Calculated properties

r²SCAN gives a neutral vacant tin site (site 2 of 2) in Y-Sn-Bi compound Y8Sn5Bi (I-4) (28-atom cell, μi = μi(pure element)) a formation enthalpy of 3.50 eV.
r²SCAN gives a neutral interstitial helium atom in La-Zr compound LaZr8 (I4/mmm) (27-atom supercell, Zr-rich conditions) a formation enthalpy of 2.37 eV.
HSE gives a neutral Sc vacancy (11-fold site) in Sc6WSb2 (P31m) (27-atom cell, from the pure elements) (remark: doubtful: it includes the strain energy of another functional's geometry) a formation enthalpy of 2.67 eV.
GGA-PBEsol predicts that neutral silver on the antimony site in silver bismuth antimonide Ag4BiSb (F-43m) (48-atom cell, μi = μi(pure element)) (remark: doubtful) has a formation enthalpy of -0.20 eV.
HSE predicts that a neutral interstitial hydrogen atom in Hf3PdNiAuAl3 (P3) (27-atom cell, μi = μi(pure element)) (remark: doubtful: it includes the strain energy of another functional's geometry) has a formation enthalpy of 0.07 eV.
r²SCAN+D3(BJ) gives neutral scandium on the yttrium site in lanthanum yttrium scandium oxide LaYSc2O6 (Pmn21) (40-atom cell, μi = μi(pure element)) a formation enthalpy of 0.87 eV.
GGA-PBEsol gives a neutral vacant tin site (site 3 of 3) in ordered Sn0.375Ge0.625 (Cm) (32-atom supercell, Ge-rich conditions) a formation enthalpy of 2.17 eV.
PET-OMat-S (machine-learned potential) gives a neutral vacant cesium site in Cs-Mg-Pb compound Cs2MgPb (Cmcm) (32-atom cell, μi = μi(pure element)) a formation enthalpy of 0.61 eV.
r²SCAN+SOC predicts that a neutral vacant gold site (site 2 of 4) in Au-Cu-Sn compound Au3CuSn4 (P-3m1) (48-atom cell, μi = μi(pure element)) (remark: doubtful: it includes the strain energy of another functional's geometry) has a formation enthalpy of 0.53 eV.
GGA-PBEsol gives a neutral vacant nickel site (next to 10 Ni) in hafnium nickel phosphide HfNi11P (C2/m) (26-atom cell, μi = μi(pure element)) a formation enthalpy of 1.40 eV.
WC predicts that neutral selenium on the sulfur site in HgZn2SSe2 (I-4m2) (30-atom cell, μi = μi(pure element)) (remark: doubtful: it includes the strain energy of another functional's geometry) has a formation enthalpy of 0.34 eV.
TM predicts that a neutral vacant tellurium site (next to 3 Mg and 1 Zn) in magnesium cadmium zinc telluride MgCdZn2Te4 (R3m) (32-atom cell, μi = μi(pure element)) (remark: doubtful: it includes the strain energy of another functional's geometry) has a formation enthalpy of 3.55 eV.
r²SCAN+SOC gives a neutral interstitial carbon atom in Au-Ag-Sn compound Au9Ag2Sn (P4/mmm) (24-atom cell, μi = μi(pure element)) (remark: doubtful) a formation enthalpy of 3.88 eV.
PET-MAD-S 1.6 (machine-learned potential) predicts that neutral germanium on the titanium site in half-Heusler TiPdGe (24-atom cell, μi = μi(pure element)) has a formation enthalpy of 2.05 eV.
r²SCAN+SOC predicts that a neutral vacant titanium site in La-Ti-Rh compound LaTi2Rh2 (I4/mmm) (25-atom cell, μi = μi(pure element)) (remark: doubtful: it includes the strain energy of another functional's geometry) has a formation enthalpy of 2.32 eV.
PET-OMat-S (machine-learned potential) gives a neutral vacant scandium site (site 2 of 2) in ScGeSbTe4 (Cm) (42-atom cell, μi = μi(pure element)) a formation enthalpy of 3.73 eV.
r²SCAN predicts that a neutral vacant platinum site (site 4 of 4) in Pt-Au-Cu compound Pt9AuCu2 (P4/mmm) (48-atom cell, μi = μi(pure element)) has a formation enthalpy of 1.13 eV.
GGA-PBEsol predicts that a neutral vacant oxygen site (next to 1 Nb and 1 Ta) in strontium tantalum niobium oxide Sr2TaNbO6 (P4/mmm) (30-atom cell, μi = μi(pure element)) has a formation enthalpy of 6.10 eV.
PET-OMat-S (machine-learned potential) predicts that neutral antimony on the nickel site (site 4 of 4) in Ni9Si2Sb (P4/mmm) (48-atom cell, μi = μi(pure element)) has a formation enthalpy of 2.35 eV.
PET-OMAD-S (machine-learned potential) predicts that neutral indium on the aluminum site (site 2 of 2) in indium gallium aluminum phosphide InGaAlP3 (Pm) (24-atom cell, μi = μi(pure element)) has a formation enthalpy of 0.75 eV.
r²SCAN gives a neutral vacant silver site (next to 6 Ag and 8 Sc) in Sc-Ag-Cu compound Sc6Ag5Cu (Immm) (24-atom cell, μi = μi(pure element)) a formation enthalpy of 1.44 eV.
r²SCAN-L gives a neutral Zn interstitial in Na2CaZn2O4 (C2/m) (27-atom cell, from the pure elements) (remark: doubtful: it includes the strain energy of another functional's geometry) a formation enthalpy of 1.80 eV.
MACE-MPA-0+D3(BJ) (machine-learned potential) gives neutral scandium on the yttrium site (site 2 of 2) in yttrium scandium nitride Y3Sc4N7 (R-3m) (42-atom cell, μi = μi(pure element)) a formation enthalpy of -0.49 eV.
HSE predicts that a neutral vacant aluminum site in barium silver aluminum selenide BaAg2AlSe4 (I222) (32-atom cell, μi = μi(pure element)) (remark: doubtful: it includes the strain energy of another functional's geometry) has a formation enthalpy of 4.29 eV.
HSE predicts that neutral yttrium on the scandium site (site 2 of 3) in yttrium scandium sulfide YSc5S6 (C2/m) (36-atom cell, μi = μi(pure element)) (remark: doubtful: it includes the strain energy of another functional's geometry) has a formation enthalpy of -0.31 eV.
GGA-PBEsol gives a neutral vacant barium site (3-fold site) in Ba-Sr-Ag compound Ba2SrAg (R3m) (28-atom cell, μi = μi(pure element)) a formation enthalpy of 0.71 eV.
HSE gives a neutral palladium interstitial in yttrium palladium zinc silicide Y3PdZn3Si2 (P31m) (27-atom cell, μi = μi(pure element)) (remark: doubtful: it includes the strain energy of another functional's geometry) a formation enthalpy of 1.20 eV.
GGA-PBEsol gives a neutral vacant nitrogen site (site 2 of 3) in Ta4WC2N3 (Cm) (30-atom cell, μi = μi(pure element)) a formation enthalpy of 4.01 eV.
r²SCAN+D3(BJ) gives a neutral vacant hafnium site (next to 3 Se and 3 Te) in a sheet of HfSeTe (27-atom cell, μi = μi(pure element)) a formation enthalpy of 5.68 eV.
r²SCAN gives a neutral interstitial helium atom in frankdicksonite (barium fluoride) (24-atom supercell, Ba-rich conditions) a formation enthalpy of 0.09 eV.
r²SCAN predicts that a neutral V vacancy (next to 3 S and 3 Se) in WVS3Se (P3m1) (36-atom cell, from the pure elements) (remark: doubtful: it includes the strain energy of another functional's geometry) has a formation enthalpy of 4.46 eV.
r²SCAN predicts that a neutral vacant germanium site in lanthanum zinc rhodium germanide LaZnRhGe2 (I-4m2) (25-atom cell, μi = μi(pure element)) has a formation enthalpy of 1.63 eV.